formula & space group & system & experimental value & method & remark & calculated VBM–CBM gap [eV] \\
\hline
cristobalite-type BPO$_4$ & - & biaxially strained by +1.6% in the (001) plane & - & HSE06@PBE & - & 9.34 \\
ScSr2VO6 & P4/mmm & at 6 GPa & - & DFT (r2SCAN) & - & 0.00 \\
ZrS$_2$ & I4$_1$/amd, tetragonal & - & ZrS2 (C6, P-3m1): band gap = 1.68 eV (indirect) & DFT-LDA & doubtful: the gap is so narrow that the bands may be crossed or inverted & 0.06 \\
HfPtS$_4$ & P2/m, monoclinic & uniaxial strain ε = -4.5% along [001] & - & HSE06@PBE & - & 1.06 \\